{"formula": "the reaction cyclo[C(CH2CH3)(SiH3)CHCHCHCH]* → cyclo[C(CH2CH3)(SiH2)CHCHCHCH]* + H* on Ni/Si-terminated NiSi(111)", "xc": "optB88-vdW//rev-vdW-DF2", "remark": "not checked against measurements", "ΔrE for separately adsorbed species [eV]": -0.78}
{"formula": "the reaction MoO2F2* → MoOF2* + O* on Mo(321)", "xc": "rev-vdW-DF2", "remark": "this method puts whole depositions too far uphill", "ΔrE for separately adsorbed species [eV]": -0.29}
{"formula": "amorphous hydrogenated silicon nitride (SiN:H) with 20 atomic percent hydrogen (simulation cell Si44N62H26)", "case": "reaction Si-H + H2S → Si-SH + H2 of one molecule with one Si-H bond, one site selected for low TS energy, d(Si–H) = 1.48 Å, attacked Si with 1 H and 3 N neighbors, leaving H with 1 Si", "xc": "r2SCAN on r2SCAN+rVV10 geometries", "remark": "the same calculation in r2SCAN+rVV10 missed its lab check on reaction energies; the glass is a bond-switching model; other bonds change too", "reaction energy (relative to the gas-phase molecule and pristine glass, by-product in the gas phase, negative if exothermic) [eV]": -0.28}
{"formula": "surface reaction SiN(ads) → N(ads) + Si(ads) on Si-terminated C54-phase TiSi2(111)", "xc": "optB88-vdW//rev-vdW-DF2", "remark": "not checked against measurements; the surface itself rearranges", "ΔrE for separately adsorbed species [eV]": 0.00}
{"formula": "clean W(110) surface", "case": "reaction MoF6 → MoF5* + F* at a full inhibitor layer of trimethoxy(propyl)silane (bound by Si(nPr)(OMe)3 → SiC5H13O2* + CH2O* + ½ H2; 2.0 per nm²), surface cell area 1.48 nm²", "xc": "optB88-vdW//r2SCAN+rVV10", "remark": "not checked against measurements; the inhibitors move aside, over an unknown barrier", "reaction energy to the adsorbed products, relative to the separated reactants [eV]": -2.65}
{"formula": "β-Si3N4(0001) with 6.0 NH2 and 6.0 NH per nm²", "case": "etch step (*N)2(*NH)Si(NH2) + HCl(g) → (*N)(*NH)SiCl(NH2) + *NH (HCl breaking the Si-N back bond (to *N)), 1.50 nm² cell", "xc": "HSE06-D3(BJ)//r2SCAN+rVV10", "remark": "not checked against measurements", "E(product) − E(separated reactants) [eV]": 0.58}
{"formula": "reaction Al(dmap)Cl* → AlCl* + dmap* on Al/Ni-terminated NiAl(110)", "case": "dmap: 1-dimethylamino-2-propoxide", "xc": "RPBE//rev-vdW-DF2", "remark": "this method puts whole depositions too far uphill", "ΔrE for separately adsorbed species [eV]": 1.16}
{"formula": "reaction Al(Me-amd)(CH3)2* → Al(Me-amd)(CH3)* + CH3* on Ru(0001)", "case": "Me-amd: N,N'-dimethylacetamidinate", "xc": "RPBE//rev-vdW-DF2", "remark": "this method puts whole depositions too far uphill; a bond is so stretched that an adsorbate may be little more than its pieces", "ΔrE for separately adsorbed species [eV]": -0.61}
{"formula": "amorphous SiO2 with 4.1 OH/nm²", "case": "reaction O-[C3H9Si]* + MoCp2H2 → O-MoH(C5H5)2* + [C3H9Si]H (MoCp2H2 = bis(cyclopentadienyl)dihydridomolybdenum) at a full inhibitor layer of (dimethylamino)trimethylsilane (bound by SiMe3(NMe2) + H* → SiC3H9* + C2H7N; 2.8 per nm²), less one molecule per cell,, surface cell area 1.45 nm²", "xc": "r2SCAN+rVV10", "remark": "not checked against measurements; one patch of a glass that a learned potential made; the slab has a lower form", "reaction energy to the adsorbed products, relative to the separated reactants [eV]": 0.81, "ΔE, separated reactants → separated products [eV]": 1.43}
{"formula": "the reaction CH3CH2CH* → CH3CH2C* + H* on Rh(111)", "xc": "rev-vdW-DF2", "remark": "not checked against measurements", "ΔrE for separately adsorbed species [eV]": -0.76}
{"formula": "reaction Ir(Cp)* → Ir* + (Cp)* on Ir(211)", "xc": "rev-vdW-DF2", "remark": "this method puts whole depositions too far uphill", "ΔrE for separately adsorbed species [eV]": -0.03}
{"formula": "hydroxylated α-Al2O3(0001) with 15.3 bridging OH/nm²", "case": "reaction O-H* + O-SiH2I* → (O)2SiH2* + HI (later ligand exchange; following O-H* + SiH2I2 → O-SiH2I* + HI; the grafted Si is bonded to one O of the surface), 1.37 nm² supercell", "xc": "rev-vdW-DF2//r2SCAN+rVV10", "remark": "not checked against measurements; other bonds change too", "reaction energy to the separated products [eV]": 0.86}
{"formula": "the reaction CHCHCHCHCHCH* → 2 CHCHCH* on Cu(111)", "xc": "RPBE//rev-vdW-DF2", "remark": "not checked against measurements", "ΔrE for separately adsorbed species [eV]": 1.20}
{"formula": "(2×1)-reconstructed Si0.5Ge0.5(100) surface with each dimer atom terminated by one hydrogen atom", "case": "etch step F2(g) → F (on a further Si) + F (on the site's own Si), with the surface's Ge-Si (the named bond) parted (the first reaction of F2 near the Si-Ge back bond of (*Ge)2(*GeH)SiH), at a site with one Ge that starts bonded to Si at 2.39, Si at 2.40, Si at 2.44 and Ge at 2.45 Å, 1.22 nm² cell", "xc": "rev-vdW-DF2//r2SCAN+rVV10", "remark": "not checked against measurements; one random arrangement of the alloy", "E(product) − E(separated reactants) [eV]": -5.71}
{"formula": "otherwise clean Si(001)-2×1", "case": "reaction Ga(CH3)2* → GaCH3* + CH3* (decomposition of an adsorbed fragment; the group's CH3 moves to a surface Si atom that is three or more bonds from its site, and its Ga atom bonds to a surface Si atom that is two bonds from its site) at the two atoms of one dimer (Si-Ga(CH3)2 and Si-CH3), 2.36 nm² cell", "xc": "r2SCAN+rVV10", "remark": "not checked against measurements; a state with two lone dangling bonds may have a lower, spin-polarized form", "energy change of the reaction [eV]": -1.31}
{"formula": "amorphous SiCN:H dielectric whose H atomic fraction is 39% (represented by Si36N22C28H54)", "case": "reaction Si-H + HCl → Si-Cl + H2 of one molecule with one Si-H bond, one typical bond, r(Si–H) = 1.5 Å, CN(attacked Si) = 1 H + 1 N + 2 C, CN(leaving H) = 1 Si", "xc": "r2SCAN on r2SCAN+rVV10 geometries", "remark": "the same calculation in r2SCAN+rVV10 missed its lab check on reaction energies; the glass is a bond-switching model", "reaction energy (relative to the gas-phase molecule and pristine glass, by-product in the gas phase, negative if exothermic) [eV]": -0.91}
{"formula": "elementary step COH* + * → CO* + H* on Al3Ti(110) with Al termination", "xc": "rev-vdW-DF2", "remark": "not checked against measurements", "ΔrE for separately adsorbed species [eV]": -0.79}
{"formula": "α-AlF3(01-12) (CN = 5 site)", "case": "ligand transfer F* + Sn(acac)2 → acac* + SnF(acac), which hands acac to a top Al atom (originally bonded to 5 F), 1.92 nm² supercell", "xc": "ωB97M-V//r2SCAN+rVV10", "remark": "not checked against measurements", "E_rxn, isolated reactants to isolated products [eV]": -1.50, "energy change from the separated reactants to the products as adsorbed, desorption not included [eV]": -2.60, "desorption energy (E_des) of the gas-phase product [eV]": 1.10}
{"formula": "Ta(CH3O)5* dissociation to Ta(CH3O)4* + CH3O* on Al3Ta(110)-Al", "xc": "r2SCAN+rVV10//rev-vdW-DF2", "remark": "this method puts whole depositions too far uphill", "ΔrE for separately adsorbed species [eV]": -0.06}
{"formula": "amorphous SiOCN with 11 at.% H (Si40O40N18C10H14 model)", "case": "reaction Si-O + HF → Si-F + H-O of one molecule with one Si-O bond, one representative 1.66 Å bond in a 120° Si–O–Si linkage, with 2 O, 1 N and 1 C ligands on the attacked Si and 2 Si on the leaving O", "xc": "r2SCAN+rVV10", "remark": "this method missed its lab check on reaction energies; the glass is a bond-switching model; the attacked bond doesn't fully break", "ΔE_rxn (vs. free molecule + empty glass, negative = favourable) [eV]": 0.34}
{"formula": "H loss from HCO* to give CO* and H* on the Si-terminated (10-11) facet of hexagonal-phase MoSi2", "xc": "optB88-vdW//rev-vdW-DF2", "remark": "not checked against measurements", "ΔrE for separately adsorbed species [eV]": -0.01}
{"formula": "the reaction Ti(NH3)Br4* → Ti(NH3)Br3* + Br* on N/Ti-terminated TiN(100)", "xc": "r2SCAN+rVV10//rev-vdW-DF2", "remark": "this method puts whole depositions too far uphill", "ΔrE for separately adsorbed species [eV]": 0.49}
{"formula": "SiH2OC(CH3)(CHC(CH3)(O))_ad → acac_ad + SiH2_ad on RuSi(110) (CsCl prototype, Ru/Si termination)", "case": "acac: acetylacetonate", "xc": "optB88-vdW//rev-vdW-DF2", "remark": "not checked against measurements", "ΔrE for separately adsorbed species [eV]": 0.62}
{"formula": "CH2OH(ads) → HCHO(ads) + H(ads) on CoSi2(110) with mixed Co/Si termination", "xc": "RPBE//rev-vdW-DF2", "remark": "not checked against measurements", "ΔrE for separately adsorbed species [eV]": -0.67}